Zn3In2As2Se2S (space group Imm2, #44) by r2SCAN => energy above the lowest-energy combination of other phases 45 meV atom⁻¹
MgSnP2 (space group P41212, #92) by r2SCAN => shear modulus 20 GPa, Young's modulus E 54 GPa
MnGa2S4 (space group I-4, #82) by HSE06 => double refraction at 193 nm calculated from HSE06 hybrid-functional bands 0.096, index of refraction at λ = 193 nm (HSE06) 2.65
K2MgAu2 (space group Immm) by r2SCAN+rVV10 => magnetic moment 0.00 μB per atom
Li6BeO4 (space group Pmmn, #59) by r2SCAN, at 300 K with vibrations => r2SCAN volume at 300 K including vibrational effects 8.35 Å³ per atom
Sr3As4 (space group Fdd2, #43), (101) facet by r2SCAN+rVV10 => surface energy γ 0.70 J/m²
Ca4BiO3 (space group P63/mmc, #194) by r2SCAN, from the optical spectrum => plasma frequency of the Drude term 3.46 eV
Sr2Ag4Nb3O10 (space group Cmmm, #65) by r2SCAN+rVV10 => magnetic moment 0.00 μB per atom